Calculated properties

RPBE on r2SCAN geometries predicts that Mo substituting for Ru in amorphous Ru50Ti50 (mean value over the sites sampled) (remark: not checked against measurements; a learned potential made the glass; sites were chosen for an easy hop of the host's atom) has a solute–vacancy binding energy for an adjacent Ru vacancy (positive = attraction) of -0.14 eV and a hopping barrier to a neighbouring vacant Ru site of 0.54 eV.